Computed values

r2SCAN predicts that the Li-Pt-Cd-Zn compound Li4Pt2CdZn [P-4m2] has a width of the energy range where the principal components of Re ε differ in sign of 0.00 eV and a mean interband ε″ (800–2500 nm) of 30.
r2SCAN predicts that the La-Pt-In compound LaPt3In3 [P63/m] has a D(EF) of 0.50 per eV per atom.
r2SCAN gives CaAg2TeSe4 [Imma] (remark: metallic, and in good metals electrons carry most of the heat) a bulk modulus divided by modulus of rigidity of 3.17, a longitudinal wave speed cL of 3.66 km/s, a transverse elastic wave velocity vt of 1.73 km/s, a Debye sound velocity vD of 1.94 km/s, a Debye temperature TD of 201 K and an amorphous limit of the lattice thermal conductivity of 0.48 W m-1 K-1.
r2SCAN+U gives Fr2LiCeCl6 (francium lithium cerium chloride) [Fm-3m] a net magnetic moment μ of 0.10 μB per atom.
r2SCAN gives the Ca-Mg-Pd compound CaMgPd6 [P4/mmm] an optical absorption per unit volume of a small spherical particle in water between 400 and 700 nm of 19 μm²/μm³ and an optical absorption per unit volume of a small spherical particle in water between 700 and 1350 nm of 5.6 μm²/μm³.
r2SCAN+U gives K2CoPt2O6 (potassium cobalt platinum oxide) [C2/m] a formation energy relative to the convex hull of 0.0 meV atom⁻¹, a density of 6.79 g cm⁻³ and a formation enthalpy with spin-orbit coupling of -1.252 eV atom⁻¹.
r2SCAN+rVV10 gives Sr2CuSbP [Cmc21] a reflectance at 450 nm of 28 %, a reflectance at 550 nm of 33 %, a reflectance at 633 nm of 27 % and a reflectance at 650 nm of 26 %.
r2SCAN gives BiSc2WO8 (bismuth scandium tungsten oxide) [Cmmm] a G-modulus of 81.9 GPa, a Young's modulus of 213 GPa, a negative ratio of transverse to axial strain of 0.30, a density of 6.75 g cm⁻³, a bulk modulus under hydrostatic loading of 173 GPa and a Ranganathan–Ostoja-Starzewski anisotropy index of 1.5.
HSE06 gives RbTlMgBr6 (rubidium thallium magnesium bromide) [P312] a calculated band gap of 2.69 eV.
r2SCAN gives the Ba-Zn-Ga-Al compound BaZnGaAl2 [I4mm] an average QTAIM charge of Ba of 1.17 e, an average QTAIM charge of Zn of -0.96 e, an average QTAIM charge of Ga of -1.31 e and an average QTAIM charge of Al of 0.56 e.
r2SCAN gives Hf2Zr4In3N3 (hafnium zirconium indium nitride) [C2/c] a free-carrier plasma frequency of 3.42 eV, a root-mean-square Fermi velocity of 4.47 ×10⁵ m/s, a resistivity–mean free path product (ρλ) of 19.9 ×10⁻¹⁶ Ω m², a lowest free-carrier plasma energy of 3.29 eV, a maximum Drude plasma frequency of 3.49 eV and a resistivity–mean free path product along the best axis of 18.8 ×10⁻¹⁶ Ω m².
r2SCAN + SOC predicts that YPTeS3 [P-1] has a valence-band spin splitting Δv of 0.00 meV, a valence-band spin-splitting coefficient α of 0.00 eV Å, an energy separation of the spin-split conduction bands of 0.00 meV and a spin-splitting parameter α of the conduction band of 0.00 eV Å.
r2SCAN+rVV10 gives RbPuSnBr6 (rubidium plutonium tin bromide) [P1] a density of states effective mass for electrons of 15 m₀, a CB effective density of states at 300 K of 1.4e+21 per cm³, a separation between the lowest conduction band and the next one of the same spin of 0.04 eV, a ΔE from CBM to opposite-spin CBM of 1.47 eV, a mh* (DOS) of 23 m₀ and an effective valence band density of states (300 K) of 2.7e+21 per cm³.
r2SCAN+rVV10 predicts that CrSe3 (chromium selenide) [P21/m] has a B0 of 26 GPa.
r2SCAN predicts that Ba5Sn4 [C2/m] has a free-carrier plasma frequency of 0.87 eV, a root-mean-square Fermi velocity of 2.64 ×10⁵ m/s, a resistivity–mean free path product (ρλ) of 192 ×10⁻¹⁶ Ω m², a lowest free-carrier plasma energy of 0.65 eV, a maximum Drude plasma frequency of 1.05 eV and a resistivity–mean free path product along the best axis of 143 ×10⁻¹⁶ Ω m².
r2SCAN predicts that L12 Pd3Au [Pm-3m] has a reflectance at 450 nm of 60 %, a reflectance at 550 nm of 64 %, a reflectance at 633 nm of 67 % and a reflectance at 650 nm of 67 %.
r2SCAN predicts that NaAg2AsO4 [I-42m] has a density of states effective mass for electrons of 0.34 m₀, a CB effective density of states at 300 K of 4.9e+18 per cm³, a mh of 5.3 m₀, a mh* (DOS) of 11 m₀, an effective valence band density of states (300 K) of 9.7e+20 per cm³ and a splitting of the top two valence bands of 0.00 eV.
r2SCAN predicts that ScCo3Ga2 [P6/mmm] has an average QTAIM charge of Sc of 1.60 e, an average QTAIM charge of Co of -0.45 e and an average QTAIM charge of Ga of -0.12 e.
r2SCAN predicts that Y2RhIrSi4 [Amm2] has a free-carrier plasma frequency of 5.05 eV, a root-mean-square Fermi velocity of 6.59 ×10⁵ m/s, a resistivity–mean free path product (ρλ) of 13.5 ×10⁻¹⁶ Ω m², a lowest free-carrier plasma energy of 2.73 eV, a maximum Drude plasma frequency of 6.24 eV and a resistivity–mean free path product along the best axis of 8.98 ×10⁻¹⁶ Ω m².
r2SCAN gives the Ca-Ni-In compound Ca3Ni2In7 [Cmmm] a worst-axis resistivity scaling figure of merit ρ0 × λ of 31.5 ×10⁻¹⁶ Ω m².
r2SCAN gives Au8Zn3 [C2/m] a mean Bader atomic volume of gold of 18.6 Å^3 and a mean Bader atomic volume of zinc of 11.2 Å^3.
r2SCAN+U predicts that Y2W2O7 (yttrium tungsten oxide) [C2/m] has a G-modulus of 95.6 GPa, a Young's modulus of 246 GPa, a negative ratio of transverse to axial strain of 0.29, a density of 7.98 g cm⁻³, a bulk modulus under hydrostatic loading of 193 GPa and a Ranganathan–Ostoja-Starzewski anisotropy index of 0.06.
r2SCAN+U gives Mn4O7F [P21] a F local moment of 0.03 μB.
r2SCAN+rVV10 predicts that Ba4H4ICl3 [P4mm] has a splitting of the top two valence bands of 0.25 eV.
r2SCAN predicts that the Ti-Mn-In compound Ti4Mn2In5 [P2/m] has a G-modulus of 55.5 GPa, a Young's modulus of 136 GPa, a negative ratio of transverse to axial strain of 0.23, a density of 6.99 g cm⁻³, a bulk modulus under hydrostatic loading of 82.4 GPa and a Ranganathan–Ostoja-Starzewski anisotropy index of 0.24.
r2SCAN predicts that Cu3SbS3 [P212121] has an elastic modulus c11 of 56.4 GPa, an elastic modulus c12 of 35.1 GPa, an elastic modulus c13 of 38.3 GPa, an elastic modulus c22 of 49.1 GPa, an elastic modulus c23 of 44.0 GPa and an elastic modulus c33 of 96.1 GPa.
r2SCAN gives W2MoMn3B4 (tungsten molybdenum manganese boride) [Amm2] an elastic modulus c11 of 479 GPa, an elastic modulus c12 of 189 GPa, an elastic modulus c13 of 158 GPa, an elastic modulus c22 of 535 GPa, an elastic modulus c23 of 124 GPa and an elastic modulus c33 of 444 GPa.
r2SCAN+rVV10 gives lithium hexahydroxoplatinate(IV) (Li2Pt(OH)6) [P-3] an ab-plane effective electron mass of 1.8 m₀ and an effective electron mass in the c direction of 1.1 m₀.
r2SCAN gives Ba5LaSi6 (barium lanthanum silicide) [Pnma] an E_f of -0.58 eV atom⁻¹.
r2SCAN predicts that ScZr3P4 [P2/c] has a G-modulus of 80.9 GPa, a Young's modulus of 202 GPa, a negative ratio of transverse to axial strain of 0.25, a density of 4.96 g cm⁻³, a bulk modulus under hydrostatic loading of 132 GPa and a Ranganathan–Ostoja-Starzewski anisotropy index of 1.0.
r2SCAN+rVV10 gives Tl2SrI8 [C2/m] a calculated lowest direct bandgap of 1.34 eV and a calculated SOC-corrected band gap of 1.16 eV.
r2SCAN predicts that BaSrAuO3 (barium strontium gold oxide) [C2/m] has a mean Bader atomic volume of barium of 23.6 Å^3, a mean Bader atomic volume of strontium of 16.9 Å^3, a mean Bader atomic volume of gold of 19.5 Å^3 and a mean Bader atomic volume of oxygen of 14.4 Å^3.